Computed values

r²SCAN+rVV10 run on Mg4Ta6O19 [I23] finished: net magnetic moment μ = 0.0 μB/atom
r²SCAN+rVV10 run on Ga3Se [#166] finished: net magnetic moment μ = 0.0 μB/atom
r²SCAN run on ScGa [Cmcm] (remark: the magnetic order is undecided) finished: net magnetic moment μ = 0.1 μB/atom
r²SCAN run on Na2EuGeS4 [#121] (remark: the magnetic order is undecided) finished: net magnetic moment μ = 0.9 μB/atom
r²SCAN+rVV10 run on Re2Se3S [P-1] finished: net magnetic moment μ = 0.0 μB/atom
r²SCAN run on Ruddlesden–Popper K2La2Ti3O10 finished: net magnetic moment μ = 0.0 μB/atom
r²SCAN+rVV10 run on Sc7Ga2Te2 [Imm2] finished: net magnetic moment μ = 0.0 μB/atom
r²SCAN+D4 run on (C2H10N2)Br2 [#12] finished: net magnetic moment μ = 0.0 μB/atom
GGA-PBEsol run on HfZnAl [#74] finished: net magnetic moment μ = 0.0 μB/atom
r²SCAN run on BeHgSi2As4 [#82] finished: net magnetic moment μ = 0.0 μB/atom
r²SCAN run on CuMg2V2O8 [P21/c] (remark: the magnetic order is undecided) finished: net magnetic moment μ = 0.1 μB/atom
r²SCAN run on Ni15PtGe4 [#123] (remark: the magnetic order is undecided) finished: net magnetic moment μ = 0.2 μB/atom
HSE run on wurtzite LiBr finished: net magnetic moment μ = 0.0 μB/atom
r²SCAN run on Nb3GaSi [Cmmm] finished: net magnetic moment μ = 0.0 μB/atom
r²SCAN run on Sr2BeO3 [#15] finished: net magnetic moment μ = 0.0 μB/atom
optB86b-vdW run on LiSbO3 [#148] finished: net magnetic moment μ = 0.0 μB/atom
r²SCAN+rVV10 run on Sr2CaP2 [#36] finished: net magnetic moment μ = 0.0 μB/atom
r²SCAN run on Th2Cu7Ga3 [P2/m] finished: net magnetic moment μ = 0.0 μB/atom
r²SCAN run on Hf3PdC [#63] finished: net magnetic moment μ = 0.0 μB/atom
r²SCANh run on Cu5V2O10 [P21/c] (remark: the magnetic order is undecided) finished: net magnetic moment μ = 0.1 μB/atom
HSE run on double perovskite Ba2ZnWO6 finished: net magnetic moment μ = 0.0 μB/atom
r²SCAN run on Sc3CrO6 [#148] (remark: the magnetic order is undecided) finished: net magnetic moment μ = 0.0 μB/atom
r²SCAN+rVV10 run on Sc2IrGa8 [#123] finished: net magnetic moment μ = 0.0 μB/atom
r²SCAN run on SrPd2Ag3 [P6/mmm] finished: net magnetic moment μ = 0.0 μB/atom